DFT results

Within LDA, polar orthorhombic (Pca21) ZrO₂ with C on 3.12% of the anion sites and compensating vacancies on 3.12% of the O sites (Zr₃₂C₂O₆₀ cell relaxed to zero stress, P reversal in 32 f.u., lowest-energy path obtained with no constraints imposed) (remark: not checked against measurements; its saddle is one of uniform reversal) is found to have a polarization switching barrier of 48.1 meV per formula unit.